Relaxed structures from a DFT study of Ta on Si's site at the perfect 60° dislocation in Si (Fd-3m)

They can include metastable forms and reference structures, such as a clean host or a free molecule. Learned potentials proposed many of the starting structures, and made any amorphous part.

The defect in the dipole's cell (Si575Ta, net moment 1 μB), relaxed in r2SCAN:
576
Lattice="18.2425 -18.9558 -1.0481 21.6862 18.9558 0.6063 0 0 15.3992" pbc="T T T"
Si 23.827 -0.41 -0.179
Si 25.964 0.44 -0.192
Si 17.628 -2.762 -0.059
Si 19.82 -16.199 0.006
Si 22.106 -15.402 0.02
Si 15.478 -3.597 0.007
Si 22.106 -3.562 -0.031
Si 24.316 -2.745 -0.012
Si 15.48 -15.431 0.063
Si 15.635 -13.08 0.132
Si 22.272 -13.034 0.07
Si 24.546 -12.271 0.112
Si 17.841 -12.25 0.086
Si 17.888 -9.891 0.105
Si 24.59 -9.877 0.11
Si 20.099 -9.086 0.082
Si 13.5 -6.832 0.143
Si 20.048 -6.724 0.051
Si 26.841 -6.651 0.124
Si 15.641 -5.95 0.086
Si 22.259 -5.927 0.051
Si 29.094 -3.305 0.141
Si 11.299 -3.179 0.141
Si 13.54 -9.15 0.172
Si 26.846 -9.076 0.17
Si 29.093 -5.758 0.188
Si 11.341 -9.88 0.338
Si 31.535 -2.631 0.349
Si 10.894 -0.931 0.331
Si 32.228 -0.322 0.443
Si 9.128 -6.142 0.478
Si 38.793 -0.423 0.507
Si 34.502 0.402 0.512
Si 6.913 -6.783 0.598
Si 9.144 -3.856 0.584
Si 34.947 2.736 0.725
Si 5.002 -2.734 0.75
Si 30.794 3.843 0.893
Si 33.024 6.771 0.875
Si 5.441 -0.402 0.966
Si 7.714 0.314 1.036
Si 1.144 0.414 0.969
Si 30.81 6.129 0.997
Si 8.402 2.622 1.133
Si 28.598 9.867 1.136
Si 29.045 0.916 1.15
Si 28.639 3.164 1.338
Si 10.842 3.29 1.344
Si 10.841 5.743 1.299
Si 26.44 6.817 1.333
Si 13.078 9.062 1.319
Si 26.398 9.135 1.299
Si 22.178 9.952 1.33
Si 24.326 13.1 1.337
Si 17.659 5.903 1.447
Si 24.301 5.929 1.393
Si 13.094 6.635 1.364
Ta 19.851 9.043 1.427
Si 15.329 9.867 1.384
Si 15.383 12.26 1.372
Si 22.12 12.294 1.381
Si 17.655 13.03 1.404
Si 24.471 15.443 1.412
Si 15.615 2.715 1.501
Si 22.316 2.733 1.548
Si 17.821 3.536 1.525
Si 24.463 3.576 1.475
Si 19.927 6.541 1.461
Si 17.827 15.396 1.457
Si 20.115 16.19 1.469
Si 13.975 -0.461 1.677
Si 20.541 -0.417 1.732
Si 16.115 0.38 1.667
Si 22.72 0.394 1.738
Si 27.186 -0.295 1.757
Si 18.756 -15.398 1.943
Si 18.757 -3.57 1.882
Si 25.545 -3.502 1.946
Si 14.376 -2.811 1.927
Si 20.941 -2.764 1.872
Si 16.519 -16.236 1.966
Si 18.927 -13.038 2
Si 21.166 -12.238 1.996
Si 21.217 -9.871 2.006
Si 16.794 -9.098 2.035
Si 23.455 -9.082 2.024
Si 16.737 -6.745 2.011
Si 23.419 -6.702 1.987
Si 18.921 -5.93 1.968
Si 25.653 -5.886 2.025
Si 12.364 -3.909 2.045
Si 27.785 -2.609 2.002
Si 14.575 -12.261 2.064
Si 14.611 -9.924 2.093
Si 27.967 -9.923 2.114
Si 30.224 -6.619 2.138
Si 12.435 -6.19 2.12
Si 32.513 -5.877 2.246
Si 10.237 -9.162 2.301
Si 32.636 -3.491 2.281
Si 34.983 -2.756 2.344
Si 31.168 0.714 2.264
Si 10.229 -6.862 2.363
Si 35.498 -0.426 2.433
Si 5.862 -5.966 2.546
Si 8.125 -2.952 2.545
Si 37.769 0.383 2.451
Si 5.937 -3.637 2.644
Si 33.955 3.617 2.667
Si 10.846 -0.899 2.776
Si 31.751 2.938 2.759
Si 34.055 5.946 2.771
Si 2.188 -0.395 2.895
Si 4.478 0.407 2.934
Si 8.568 -0.67 2.957
Si 4.952 2.744 2.993
Si 29.717 6.828 2.972
Si 29.699 9.131 3.031
Si 7.298 3.465 3.06
Si 7.418 5.856 3.094
Si 27.551 6.048 3.24
Si 9.706 6.597 3.2
Si 11.953 9.902 3.226
Si 25.306 9.929 3.221
Si 12.148 2.622 3.326
Si 14.282 5.874 3.313
Si 23.19 6.709 3.316
Si 16.421 9.072 3.344
Si 23.132 9.065 3.293
Si 18.759 12.264 3.338
Si 25.34 12.259 3.251
Si 21.013 13.032 3.325
Si 25.561 2.793 3.419
Si 14.393 3.49 3.39
Si 27.646 3.723 3.37
Si 21.031 5.837 3.406
Si 16.513 6.692 3.361
Si 18.625 9.908 3.431
Si 21.189 15.393 3.384
Si 23.433 16.224 3.367
Si 12.69 0.303 3.505
Si 18.993 2.738 3.47
Si 21.195 3.498 3.481
Si 17.222 -0.43 3.635
Si 19.385 0.392 3.628
Si 23.931 -0.399 3.687
Si 26.095 0.485 3.686
Si 22.11 -3.557 3.818
Si 17.635 -2.772 3.798
Si 24.326 -2.745 3.841
Si 19.82 -16.196 3.857
Si 15.465 -15.43 3.898
Si 22.103 -15.394 3.87
Si 22.27 -13.029 3.919
Si 17.839 -12.251 3.933
Si 20.099 -9.086 3.929
Si 20.049 -6.721 3.898
Si 15.64 -5.958 3.941
Si 22.262 -5.924 3.899
Si 15.488 -3.604 3.852
Si 11.221 -3 3.855
Si 15.629 -13.076 3.969
Si 24.543 -12.267 3.96
Si 17.888 -9.891 3.953
Si 24.588 -9.875 3.958
Si 26.843 -9.077 4.019
Si 13.512 -6.873 4.047
Si 26.836 -6.653 3.973
Si 29.086 -5.762 4.034
Si 29.078 -3.312 3.983
Si 13.543 -9.183 4.051
Si 11.337 -9.904 4.193
Si 31.502 -2.637 4.188
Si 32.057 -0.301 4.205
Si 9.136 -6.097 4.315
Si 34.401 0.413 4.321
Si 6.922 -6.756 4.44
Si 9.136 -3.798 4.409
Si 38.804 -0.428 4.362
Si 5.014 -2.748 4.617
Si 34.922 2.737 4.558
Si 33.014 6.744 4.733
Si 1.133 0.42 4.814
Si 30.801 3.785 4.768
Si 5.535 -0.423 4.856
Si 30.801 6.083 4.859
Si 7.879 0.288 4.974
Si 8.431 2.624 4.994
Si 28.601 9.891 4.978
Si 26.426 6.855 5.13
Si 26.396 9.166 5.123
Si 10.854 3.295 5.203
Si 10.842 5.745 5.154
Si 24.299 5.938 5.238
Si 13.09 6.634 5.218
Si 13.057 9.059 5.182
Si 22.039 9.877 5.216
Si 22.095 12.238 5.239
Si 15.383 12.256 5.227
Si 24.306 13.063 5.202
Si 15.611 2.721 5.348
Si 28.717 2.983 5.324
Si 24.451 3.581 5.332
Si 17.671 5.902 5.293
Si 19.887 6.686 5.29
Si 19.835 9.053 5.27
Si 15.298 9.862 5.253
Si 17.654 13.037 5.269
Si 17.828 15.398 5.315
Si 24.471 15.418 5.276
Si 20.115 16.188 5.32
Si 22.316 2.717 5.411
Si 17.827 3.534 5.373
Si 13.844 -0.505 5.499
Si 16.011 0.373 5.502
Si 20.553 -0.421 5.563
Si 22.725 0.385 5.566
Si 18.761 -3.575 5.736
Si 20.944 -2.767 5.723
Si 27.248 -0.321 5.681
Si 16.504 -16.231 5.808
Si 18.748 -15.401 5.792
Si 21.163 -12.241 5.847
Si 23.414 -6.707 5.839
Si 18.929 -5.932 5.82
Si 12.292 -3.739 5.809
Si 25.541 -3.512 5.8
Si 14.379 -2.813 5.764
Si 18.922 -13.041 5.85
Si 14.593 -12.274 5.919
Si 21.213 -9.873 5.857
Si 16.801 -9.096 5.885
Si 23.451 -9.087 5.875
Si 16.746 -6.742 5.862
Si 12.387 -6.063 5.936
Si 25.649 -5.894 5.878
Si 27.786 -2.64 5.861
Si 14.63 -9.949 5.951
Si 27.961 -9.919 5.969
Si 30.223 -6.612 5.988
Si 10.241 -9.144 6.14
Si 32.512 -5.866 6.093
Si 32.634 -3.475 6.123
Si 10.221 -6.842 6.202
Si 34.98 -2.745 6.19
Si 35.458 -0.41 6.245
Si 31.37 0.657 6.221
Si 37.748 0.388 6.282
Si 5.881 -5.958 6.402
Si 8.186 -2.951 6.418
Si 29.092 0.883 6.405
Si 5.982 -3.628 6.508
Si 33.999 3.627 6.53
Si 31.813 2.939 6.632
Si 34.073 5.952 6.626
Si 2.168 -0.394 6.724
Si 4.438 0.417 6.744
Si 4.95 2.748 6.834
Si 29.709 6.849 6.811
Si 8.77 -0.726 6.915
Si 7.297 3.479 6.901
Si 7.415 5.865 6.94
Si 29.702 9.149 6.87
Si 27.575 3.891 7.134
Si 27.504 6.174 7.057
Si 9.704 6.603 7.05
Si 23.139 9.083 7.133
Si 11.943 9.907 7.084
Si 25.324 9.91 7.078
Si 25.361 12.248 7.107
Si 12.151 2.591 7.184
Si 14.392 3.482 7.242
Si 14.279 5.867 7.163
Si 21.016 5.907 7.221
Si 16.514 6.684 7.203
Si 23.198 6.728 7.166
Si 16.471 9.064 7.164
Si 18.712 9.85 7.184
Si 18.767 12.222 7.179
Si 21.006 13.025 7.174
Si 21.18 15.386 7.232
Si 23.417 16.224 7.208
Si 18.998 2.743 7.318
Si 25.564 2.791 7.257
Si 21.184 3.545 7.309
Si 17.222 -0.421 7.45
Si 12.754 0.278 7.427
Si 23.829 -0.416 7.53
Si 19.399 0.396 7.458
Si 25.963 0.44 7.51
Si 17.628 -2.763 7.641
Si 19.82 -16.2 7.705
Si 22.106 -15.402 7.72
Si 15.478 -3.598 7.707
Si 22.106 -3.564 7.67
Si 24.317 -2.749 7.693
Si 15.48 -15.429 7.762
Si 15.635 -13.079 7.831
Si 22.27 -13.034 7.77
Si 24.544 -12.272 7.812
Si 17.841 -12.249 7.786
Si 17.888 -9.89 7.805
Si 24.585 -9.877 7.811
Si 20.098 -9.087 7.782
Si 13.5 -6.832 7.842
Si 20.047 -6.724 7.751
Si 26.839 -6.651 7.824
Si 15.641 -5.95 7.786
Si 22.258 -5.928 7.751
Si 29.092 -3.304 7.841
Si 11.299 -3.179 7.841
Si 13.543 -9.15 7.87
Si 26.838 -9.076 7.872
Si 29.091 -5.757 7.888
Si 11.345 -9.88 8.034
Si 31.533 -2.629 8.049
Si 10.893 -0.931 8.03
Si 32.228 -0.32 8.143
Si 9.128 -6.142 8.177
Si 38.793 -0.423 8.206
Si 34.5 0.409 8.21
Si 6.913 -6.783 8.297
Si 9.144 -3.856 8.284
Si 34.946 2.741 8.424
Si 4.99 -2.746 8.45
Si 30.796 3.843 8.592
Si 33.026 6.771 8.574
Si 5.434 -0.411 8.665
Si 7.709 0.31 8.736
Si 1.144 0.413 8.668
Si 30.812 6.128 8.695
Si 29.046 0.915 8.85
Si 8.399 2.619 8.833
Si 28.599 9.867 8.832
Si 28.642 3.163 9.037
Si 10.842 3.288 9.044
Si 10.839 5.742 8.999
Si 26.438 6.818 9.033
Si 13.082 9.06 9.019
Si 26.399 9.136 8.998
Si 24.302 13.068 9.041
Si 17.677 5.911 9.139
Si 24.296 5.936 9.092
Si 13.092 6.633 9.065
Si 19.89 6.705 9.136
Si 19.838 9.069 9.099
Si 15.34 9.862 9.08
Si 22.048 9.877 9.066
Si 22.095 12.237 9.087
Si 15.388 12.258 9.071
Si 17.663 13.021 9.107
Si 24.457 15.42 9.112
Si 15.624 2.724 9.2
Si 22.313 2.743 9.248
Si 17.832 3.545 9.221
Si 24.461 3.582 9.175
Si 17.829 15.392 9.157
Si 20.116 16.189 9.169
Si 13.977 -0.458 9.376
Si 20.541 -0.415 9.432
Si 16.116 0.387 9.366
Si 22.719 0.4 9.44
Si 27.187 -0.295 9.457
Si 18.756 -15.397 9.642
Si 18.757 -3.569 9.582
Si 25.546 -3.505 9.647
Si 14.377 -2.808 9.626
Si 20.941 -2.763 9.572
Si 16.519 -16.234 9.665
Si 18.927 -13.038 9.7
Si 21.165 -12.238 9.696
Si 21.215 -9.871 9.707
Si 16.795 -9.097 9.735
Si 23.452 -9.082 9.725
Si 16.737 -6.744 9.711
Si 23.418 -6.703 9.688
Si 18.921 -5.929 9.668
Si 25.653 -5.888 9.726
Si 12.365 -3.906 9.745
Si 27.785 -2.609 9.702
Si 14.575 -12.26 9.764
Si 14.611 -9.924 9.793
Si 27.966 -9.923 9.812
Si 30.225 -6.619 9.836
Si 12.437 -6.188 9.819
Si 32.515 -5.877 9.943
Si 10.245 -9.161 9.996
Si 32.635 -3.49 9.979
Si 34.98 -2.748 10.035
Si 31.169 0.715 9.964
Si 10.232 -6.862 10.061
Si 35.497 -0.42 10.128
Si 37.768 0.386 10.148
Si 5.867 -5.962 10.245
Si 8.126 -2.95 10.243
Si 5.939 -3.635 10.343
Si 33.955 3.619 10.367
Si 10.847 -0.897 10.475
Si 31.752 2.939 10.459
Si 34.056 5.948 10.471
Si 2.188 -0.396 10.593
Si 4.477 0.406 10.633
Si 8.569 -0.669 10.656
Si 4.951 2.743 10.692
Si 29.719 6.828 10.67
Si 29.709 9.131 10.722
Si 7.298 3.464 10.759
Si 7.417 5.855 10.794
Si 27.554 6.047 10.936
Si 9.706 6.597 10.9
Si 11.951 9.903 10.92
Si 25.314 9.937 10.916
Si 12.151 2.624 11.025
Si 14.286 5.877 11.011
Si 23.192 6.728 11.017
Si 16.481 9.073 11.015
Si 23.141 9.083 10.983
Si 18.723 9.862 11.016
Si 18.773 12.233 11.031
Si 25.346 12.263 10.951
Si 21.014 13.032 11.023
Si 25.562 2.794 11.116
Si 14.398 3.494 11.088
Si 27.648 3.722 11.068
Si 21.009 5.914 11.069
Si 16.521 6.692 11.051
Si 21.189 15.393 11.083
Si 23.433 16.222 11.066
Si 12.691 0.305 11.204
Si 18.995 2.747 11.167
Si 21.179 3.554 11.152
Si 17.224 -0.424 11.333
Si 19.387 0.399 11.328
Si 23.931 -0.399 11.384
Si 26.095 0.486 11.384
Si 22.11 -3.556 11.518
Si 17.636 -2.767 11.497
Si 24.327 -2.746 11.54
Si 19.82 -16.195 11.556
Si 15.465 -15.43 11.598
Si 22.103 -15.394 11.569
Si 22.27 -13.029 11.619
Si 17.839 -12.251 11.633
Si 20.098 -9.085 11.63
Si 20.049 -6.721 11.598
Si 15.64 -5.956 11.641
Si 22.262 -5.924 11.599
Si 15.489 -3.602 11.552
Si 11.223 -2.997 11.554
Si 15.629 -13.076 11.669
Si 24.543 -12.267 11.659
Si 17.887 -9.891 11.653
Si 24.589 -9.875 11.658
Si 26.844 -9.078 11.718
Si 13.512 -6.872 11.747
Si 26.838 -6.654 11.673
Si 29.087 -5.763 11.733
Si 29.079 -3.312 11.682
Si 13.544 -9.182 11.751
Si 11.338 -9.903 11.893
Si 31.503 -2.637 11.887
Si 32.058 -0.301 11.904
Si 9.141 -6.094 12.014
Si 34.401 0.414 12.02
Si 6.928 -6.754 12.137
Si 9.139 -3.796 12.107
Si 38.804 -0.424 12.06
Si 5.017 -2.745 12.316
Si 34.922 2.738 12.257
Si 33.015 6.745 12.433
Si 1.133 0.422 12.512
Si 30.802 3.785 12.468
Si 5.536 -0.421 12.555
Si 30.802 6.084 12.559
Si 7.88 0.29 12.674
Si 8.433 2.626 12.693
Si 28.621 9.893 12.668
Si 26.432 6.857 12.824
Si 26.422 9.168 12.803
Si 10.857 3.297 12.902
Si 10.846 5.747 12.853
Si 24.303 5.94 12.934
Si 13.096 6.636 12.915
Si 13.073 9.061 12.863
Si 19.85 9.07 12.932
Si 15.322 9.865 12.92
Si 22.06 9.884 12.916
Si 22.102 12.244 12.938
Si 15.389 12.259 12.923
Si 17.657 13.046 12.945
Si 24.312 13.068 12.901
Si 15.614 2.725 13.047
Si 28.718 2.984 13.023
Si 24.453 3.584 13.027
Si 17.675 5.909 12.991
Si 19.888 6.705 12.991
Si 17.828 15.404 12.999
Si 24.474 15.422 12.975
Si 20.115 16.193 13.015
Si 22.312 2.736 13.08
Si 17.83 3.541 13.072
Si 13.845 -0.502 13.199
Si 16.012 0.377 13.201
Si 20.553 -0.416 13.262
Si 22.721 0.397 13.25
Si 18.762 -3.573 13.435
Si 20.944 -2.763 13.422
Si 27.249 -0.322 13.379
Si 16.505 -16.231 13.508
Si 18.748 -15.401 13.491
Si 18.923 -13.041 13.55
Si 21.163 -12.241 13.547
Si 23.415 -6.707 13.538
Si 18.929 -5.931 13.519
Si 12.293 -3.738 13.508
Si 25.542 -3.512 13.499
Si 14.38 -2.811 13.464
Si 14.593 -12.275 13.62
Si 21.214 -9.873 13.556
Si 16.8 -9.095 13.586
Si 23.452 -9.087 13.574
Si 16.746 -6.741 13.562
Si 12.388 -6.063 13.636
Si 25.65 -5.894 13.577
Si 27.787 -2.64 13.56
Si 14.629 -9.949 13.653
Si 27.97 -9.918 13.663
Si 30.225 -6.613 13.685
Si 10.241 -9.144 13.842
Si 32.513 -5.867 13.789
Si 32.636 -3.475 13.821
Si 10.222 -6.841 13.902
Si 34.982 -2.749 13.883
Si 35.459 -0.413 13.942
Si 31.37 0.657 13.921
Si 37.749 0.388 13.981
Si 5.889 -5.954 14.1
Si 8.19 -2.948 14.116
Si 29.092 0.883 14.104
Si 5.987 -3.624 14.207
Si 33.999 3.625 14.231
Si 31.813 2.939 14.332
Si 34.073 5.951 14.327
Si 2.17 -0.388 14.423
Si 4.439 0.42 14.443
Si 4.951 2.75 14.534
Si 29.709 6.85 14.511
Si 8.772 -0.724 14.614
Si 7.299 3.48 14.6
Si 7.417 5.866 14.639
Si 29.703 9.15 14.571
Si 9.707 6.604 14.748
Si 27.574 3.892 14.832
Si 27.504 6.174 14.754
Si 23.197 9.084 14.804
Si 11.956 9.908 14.772
Si 18.656 9.903 14.785
Si 25.369 9.914 14.756
Si 25.37 12.253 14.804
Si 12.152 2.593 14.883
Si 14.393 3.483 14.941
Si 14.284 5.87 14.863
Si 21.04 5.885 14.894
Si 16.52 6.689 14.901
Si 23.214 6.729 14.866
Si 16.443 9.068 14.856
Si 18.761 12.265 14.865
Si 21.009 13.04 14.865
Si 21.182 15.397 14.929
Si 23.42 16.232 14.907
Si 18.999 2.75 15.019
Si 25.563 2.79 14.954
Si 21.195 3.529 14.994
Si 17.223 -0.42 15.148
Si 12.755 0.279 15.127
Si 19.399 0.4 15.159
